Compound  Space group  Functional  Result
MnCo<sub>2</sub>Ga<sub>3</sub>  P4/mmm, #123  DFT (r2SCAN)  net spin moment 0.0 μ_B/atom
MgRhSb  Pnma  DFT (r2SCAN)  perceptual lightness L* 71; CIELAB a* (+ red, − green) -2; CIE 1976 b* coordinate 1; chroma in the CIE L*a*b* colour space 2